Computed values

crystal & space group & case & measured & method & remark & result \\
\hline
cubic PdFe$_2$ & Fd-3m & (100) slab & - & r2SCAN & - & WF 4.08 eV \\
rhombohedral GdTlSe$_2$ & R-3m & - & - & r2SCAN & - & bulk modulus B 42 GPa \\
Hf2CN & R-3m & - & - & time-dependent r2SCAN & - & main EELS peak energy (TDDFT) 22.7 eV \\
tetragonal Mn$_5$MgO$_8$ & I-4m2 & - & - & r2SCAN+rVV10 & - & mass per unit volume 4.65 g cm⁻³; ΔE vs. competing phases 2 meV/atom; cohesive energy per atom 5.25 eV/atom \\
orthorhombic Cu$_5$Pt$_7$ & Pmm2 & - & - & r2SCAN+rVV10, with independent particles & - & extinction coefficient k of the film at 365 nm 2.83; film RI at 365 nm 1.64 \\
orthorhombic ZrHf$_2$N$_4$ & Cmcm & - & - & phonons at Γ and the response to a field (r2SCAN) & - & ε$_s$ (AMSET input) 59.2; effective polar optical phonon energy ħω_po 64 meV \\
trigonal HfMgCl$_6$ & P-31c & - & - & r2SCAN+U+rVV10 & - & rigidity modulus 10 GPa; elastic modulus (E) 26 GPa \\
orthorhombic Bi$_3$Sr$_5$O & Pnma & - & - & r2SCAN+rVV10 & - & mean atomic volume 34.1 Å³/atom \\
CsAuCd2 & R3m & - & - & Ziman's formula (on r2SCAN's electron-phonon coupling, with PBEsol's spin-orbit correction) & - & phonon-limited TCR at 300 K (r2SCAN, including any SOC correction) 0.338 % per K \\
orthorhombic Ag$_3$Pd$_4$ & Immm & (001) slab & - & r2SCAN & - & specific surface energy 1.39 J/m^2 \\
ullmannite-type PdSbTe & - & - & - & HSE06, intrinsic part, bands filled at 300 K & - & σ$_{SH}$ (HSE06) 450 ħ/e S/cm; HSE06 spin Hall conductivity with spin polarization parallel to the spin current 140 ħ/e S/cm \\
triclinic K$_4$U$_5$O$_{21}$Te$_2$ & P-1 & - & - & r2SCAN & - & rigidity modulus 26 GPa; elastic modulus (E) 63 GPa \\
Cu2In2Se3S & C2 & (101) surface & - & r2SCAN+rVV10 & - & specific surface energy 0.61 J/m^2 \\
triclinic lithium yttrium molybdate & P-1 & (010) slab & - & r2SCAN & - & specific surface energy 0.45 J/m^2 \\
monoclinic Mo$_2$Fe$_2$MgO$_8$Cl$_2$ & C2/m & - & - & Boltzmann equation in r2SCAN+U & without scattering by spins & lattice thermal conductivity anisotropy κ$_{max}$/κ$_{min}$ at 300 K (r2SCAN+U, BTE) 1.10; lattice thermal conductivity along the least conductive direction at 300 K (BTE, r2SCAN+U) 1.83 W/(m K); average κ$_{lat}$ (r2SCAN+U, 300 K) 1.92 W/(m K) \\
stannite Cu2HgSiTe4 & I-42m & - & density 6.5416 g/cm³ (tetragonal, calculated from X-ray cell) & r2SCAN+rVV10 & - & mass per unit volume 6.53 g cm⁻³; ΔE vs. competing phases 0 meV/atom; cohesive energy per atom 3.11 eV/atom \\
MnAl3 & I4/mmm & (110) surface & - & r2SCAN & - & WF 4.35 eV \\
triclinic FeLaCaSbO$_6$ & P1 & - & - & r2SCAN+U & - & d$_{33}$,max 2.3 pC/N; largest e$_{33}$ over all crystal orientations 0.20 C/m²; maximum e$_{31}$,f 0.29 C/m²; piezoelectric d coefficient for hydrostatic loading 0.6 pC/N; highest piezoelectric charge constant in shear 3.8 pC/N \\
tetragonal SnBa$_3$N & P4/mmm & - & - & HSE06 & - & mass per unit volume 5.34 g cm⁻³; ΔE vs. competing phases 94 meV/atom \\
hexagonal Hf$_2$CAs & P6$_3$/mmc & - & - & the Boltzmann equation for a metal (on r2SCAN's electron-phonon coupling, with PBEsol's spin-orbit correction) & - & conduction-electron mean free path at 300 K calculated with r2SCAN plus any correction for spin-orbit interaction 4.2 nm; phonon contribution to the electrical resistivity at 300 K 34.43 μΩ-cm; r2SCAN resistivity of a square wire of width 8 nm at 300 K, including any spin-orbit correction 35.3 μΩ-cm; Drude momentum relaxation time of electrons at 300 K in r2SCAN, with any spin-orbit coupling correction included 7.4 fs; ratio of worst-direction to best-direction resistivity in r2SCAN, after any SOC correction 3.96; ρ$_{ph}$(300 K) along the best-conducting direction (r2SCAN, SOC-corrected where applicable) 25.85 μΩ-cm \\
4H-niobium diselenide & - & - & - & r2SCAN+rVV10 & the magnetic order is undecided & net magnetic moment μ 0.29 Bohr magnetons per atom \\
orthorhombic CdPt$_2$Sr$_2$ & Immm & (112) slab & - & r2SCAN+rVV10 & - & WF 2.97 eV \\
monoclinic CuErLi$_2$Br$_6$ & C2 & - & - & HSEsol & 4f moments left out & net magnetic moment μ 0.00 Bohr magnetons per atom \\
Mg4Se3S & Pmm2 & - & - & DD-r2SCANH with spin-orbit coupling & - & DD-r²SCANH E$_g$(min. direct) − E$_g$(fundamental) 0.00 eV \\